First-principles data

Q: What does rMS-RPBEl give for BiY in Pm3̄m (remark: doubtful)?
A: The average Fermi velocity is 3.592 10⁵ m/s.

Task: estimate the SevenNet-l3i5 (machine-learned potential) result for AgInTe₂ in Pmc2₁.
Answer: relative energy E_rel (reference: Pna21 ordering) 0.201 meV atom⁻¹

Task: estimate the r2SCAN result for Ti2Pd2GaSb in Ama2 (at 5 GPa).
Answer: longest Ti bond length in the first coordination shell 3.069 Å and volume change -3.370 %

Q: What does PBEsol give for CeCu₂LaSn₂ in P6̄m2?
A: The average volume per atom is 23.1 Å^3/atom.

Task: estimate the HSE06 result for AsBiHf₂ in R3̄m (remark: without LO-TO splitting).
Answer: highest-frequency Γ mode without LO–TO splitting 248 cm⁻¹

Q: What does PBEsol give for LaMnPdSb₂ in P4/nmm?
A: The average volume per atom is 21.7 Å^3/atom.

Q: What does HSE06 give for Cl₆CsIrMg in P312 (remark: doubtful: it includes the strain energy of another functional's geometry)?
A: The formation enthalpy is -1.46 eV per atom.

Q: What does PBEsol give for CoV in Pm3̄m (+0.5% [110] uniaxial strain)?
A: The calculated energy gap is 0.00 eV.